DFT results

formula & space group & case & functional & remark & result \\
\hline
Ba$_{2}$CN$_{2}$BrI & Cm & at 3 GPa & r2SCAN meta-GGA & - & maximum first-shell bond length around bromine 3.318 Å; ΔV/V$_{0}$ -10.22 % \\
monoclinic Bi4SSeTe4 & Pm & - & PET-OMAD-S+D3(BJ) (machine-learned potential) & - & cell volume per atom 29.3 Å^3/atom \\
CsAgOsO$_{4}$ & I$\bar{4}$ & - & DD-RSH-CAM & - & computed band gap 3.66 eV \\
BaRuIrAs$_{2}$ & I$\bar{4}$m2 & - & DFT (PBEsol) & - & single-crystal elastic constant C33 105.0 GPa; single-crystal elastic constant C44 30.70 GPa; direction-averaged Drude plasma frequency 3.380 eV; ab-plane unscreened plasma frequency 3.642 eV; c-axis unscreened plasma energy 2.783 eV; (ρλ)_avg over directions 19.54 10⁻¹⁶ Ω m² \\
MgCdHg$_{2}$Te$_{4}$ & Pm & - & HSE06 hybrid DFT & without LO-TO splitting & highest-frequency Γ mode without LO–TO splitting 242 cm⁻¹ \\
Ca$_{4}$S$_{3}$Se & P4/mmm & at 1 GPa & DFT (PBEsol) & - & lowest optical phonon frequency at Γ (imaginary shown as negative) 73.29 cm⁻¹; mean electronic dielectric constant ε$_{∞}$ 5.415; n$_{avg}$ (long-wavelength limit, mean over directions) 2.327; birefringence (n$_{e}$ − n$_{o}$) -0.004 \\
Cd$_{3}$Zn$_{3}$Se$_{2}$Te$_{4}$ & Cm & - & HSE06 hybrid DFT & - & computed band gap 1.21 eV \\
MgTi4SnC2 & P-6m2 & - & HSE06 hybrid DFT & - & computed band gap 0.00 eV \\